Simulation summary

## zinc-blende InP in F-43m, +2% biaxial strain in the (001) plane
HSE06@PBE results
calculated minimum vertical band gap: 0.830 eV
lab value: unstrained InP (F-43m): band gap 1.35 eV (300 K)

## beta-Ge3N4, -1% biaxial strain in the (0001) plane
PBE0@PBE results
calculated minimum vertical band gap: 4.101 eV